DFT results

[HSE] wurtzite ZnO (P6₃mc, hexagonal), copper-sodium pair (CuZn–NaZn), charge -1, spin 1/2, about Cs symmetry, nucleus: O with 3 Zn at 1.96 to 1.98 Å and 1 Cu at 1.99 Å, 1.99 Å from the atom with the most spin: net p-electron spin within the atom's projector augmented-wave sphere = 0.019 electrons
[HSE] theta-Al2O3 (C2/m), Si on Al's site next to interstitial H, charge +1, spin 1/2, on the Al site with 4 O at a mean 1.77 Å, about C1 symmetry, nucleus: O with 1 Si at 1.70 Å and 3 Al at 2.01 to 2.13 Å, 2.15 Å from the atom with the most spin (remark: this charge is never the stable one): net p-electron spin within the atom's projector augmented-wave sphere = 0.035 electrons
[HSE] wurtzite AlN, magnesium-magnesium pair (MgAl–MgAl), charge -1, spin 1/2, about Cs symmetry, nucleus: N with 4 Al at 1.88 to 1.90 Å, 2.94 Å from the atom with the most spin, mean of 2 alike: net p-electron spin within the atom's projector augmented-wave sphere = 0.019 electrons
[HSE] BN (F-43m), S on N's site next to interstitial H, charge +1, spin 1/2, about Cs symmetry, nucleus: N with 4 B at 1.53 to 1.57 Å, 3.6 Å from the atom with the most spin, mean of 2 alike (remark: this charge is never the stable one): net p-electron spin within the atom's projector augmented-wave sphere = 0.006 electrons
[HSE] monoclinic ZrO₂, aluminum-vacancy pair (AlZr–VO), charge 0, spin 1/2, on the O site with 3 Zr at a mean 2.09 Å, about C1 symmetry, nucleus: O with 3 Zr at 2.05 to 2.15 Å, 4.55 Å from the atom with the most spin: net p-electron spin within the atom's projector augmented-wave sphere = 0.013 electrons
[HSE] m-HfO₂, indium-nitrogen pair (InHf–NO), charge +1, spin 1/2, on the O site with 3 Hf at a mean 2.08 Å, about C1 symmetry, nucleus: O with 3 Hf at 2.05 to 2.11 Å, 2.7 Å from the atom with the most spin: net p-electron spin within the atom's projector augmented-wave sphere = 0.024 electrons
[HSE] β-Ga₂O₃, iron-sulfur pair (FeGa–SO), charge +2, spin 5/2, on the O site with 3 Ga at a mean 1.91 Å and the Ga site with 6 O at a mean 2.00 Å, about C1 symmetry, nucleus: O with 2 Ga at 1.84 to 1.96 Å and 1 Fe at 1.94 Å, 1.94 Å from the atom with the most spin: net p-electron spin within the atom's projector augmented-wave sphere = 0.116 electrons
[HSE] alpha-quartz GeO₂, substitutional magnesium on the germanium site (MgGe), charge +2, spin 2, about C1 symmetry, nucleus: O with 1 Ge at 1.82 Å and 1 Mg at 2.13 Å, 3.07 Å from the atom with the most spin, mean of 3 alike (remark: a lower, rearranged state exists; the ground state is unsure): net p-electron spin within the atom's projector augmented-wave sphere = 0.728 electrons
[HSE] rock-salt MgO, substitutional sulfur on the oxygen site (SO), charge +1, spin 1/2, about D2h symmetry, nucleus: O with 6 Mg at 2.11 to 2.18 Å, 2.92 Å from the atom with the most spin, mean of 2 alike: net p-electron spin within the atom's projector augmented-wave sphere = 0.120 electrons
[HSE] ordered Hf₀.₅Zr₀.₅O₂ (Pc, monoclinic), substitutional platinum on the hafnium site (PtHf), polar orthorhombic phase, Hf and Zr in alternate (001) planes, charge +1, spin 1/2, about C1 symmetry, nucleus: O with 1 Pt at 1.97 Å and 2 Zr at 2.06 to 2.22 Å, 2.91 Å from the atom with the most spin: net p-electron spin within the atom's projector augmented-wave sphere = 0.023 electrons
[HSE] sinoite (Si₂N₂O), aluminum-boron pair (AlSi–BSi), charge 0, spin 1, about C1 symmetry, nucleus: O with 1 B at 1.44 Å and 1 Si at 1.63 Å, 2.42 Å from the atom with the most spin: net p-electron spin within the atom's projector augmented-wave sphere = 0.062 electrons
[HSE] hexagonal La₂O₃ (P3̄m1, trigonal), substitutional scandium on the lanthanum site (ScLa), charge +1, spin 1/2, about Cs symmetry, nucleus: O with 5 La at 2.74 to 2.80 Å and 6 O at 3.00 to 3.13 Å, with the most spin: net p-electron spin within the atom's projector augmented-wave sphere = 0.678 electrons